First-principles data

r²SCAN run on an O vacancy near the interface of Al2O3 on GaN(0001), 2.9 Å into the amorphous Al2O3 from interface 2, the N face, (000-1), of GaN against Al2O3, at a site bonded to 3 Al (remark: one site in one model; a metastable level in HSE06; the same calculation in HSE06 missed its lab check) finished: transition level above valence band of GaN (+1/0) = 0.84 eV
HISS run on O vacancy near the interface of SiO2 deposited on the polar faces of GaN, 1.2 Å into amorphous SiO2 from interface 1 (Ga face, (0001), of GaN), site bonded to 1 Ga + 1 Si (remark: one site in one model; the same calculation in HSE06 missed its lab check) finished: transition level above valence band of GaN (+2/0) = 2.90 eV